Calculated properties

[r2SCAN+U] Fe10OF19 in P1: ⟨q_Bader⟩(Fe) = 1.64 e, ⟨q_Bader⟩(O) = -1.21 e, ⟨q_Bader⟩(F) = -0.80 e
[r2SCAN+rVV10] ScAgBi2 in P4/nmm: ⟨q_Bader⟩(Sc) = 1.49 e, ⟨q_Bader⟩(Ag) = -0.27 e, ⟨q_Bader⟩(Bi) = -0.61 e
[DFT-r2SCAN] AgSb(PO4)2 in P-3: ⟨q_Bader⟩(Ag) = 0.79 e, ⟨q_Bader⟩(Sb) = 3.25 e, ⟨q_Bader⟩(P) = 3.88 e, ⟨q_Bader⟩(O) = -1.47 e
[r2SCAN+U] monoclinic Y2NiPdO6 in P2_1/c: ⟨q_Bader⟩(Y) = 2.25 e, ⟨q_Bader⟩(Ni) = 1.34 e, ⟨q_Bader⟩(Pd) = 1.42 e, ⟨q_Bader⟩(O) = -1.21 e
[DFT-r2SCAN] CoRhAl2 in P4/mmm: ⟨q_Bader⟩(Co) = -1.44 e, ⟨q_Bader⟩(Rh) = -2.60 e, ⟨q_Bader⟩(Al) = 2.02 e
[DFT-r2SCAN] orthorhombic Sr2LaCu3O7 in Pmmm: ⟨q_Bader⟩(Sr) = 1.62 e, ⟨q_Bader⟩(La) = 2.10 e, ⟨q_Bader⟩(Cu) = 1.12 e, ⟨q_Bader⟩(O) = -1.24 e
[DFT-r2SCAN] brownmillerite Sr2In2O5 in Ima2: ⟨q_Bader⟩(Sr) = 1.61 e, ⟨q_Bader⟩(In) = 1.85 e, ⟨q_Bader⟩(O) = -1.38 e
[DFT-r2SCAN] triclinic Au7Al2Sn2 in P-1: ⟨q_Bader⟩(Au) = -0.77 e, ⟨q_Bader⟩(Al) = 1.94 e, ⟨q_Bader⟩(Sn) = 0.76 e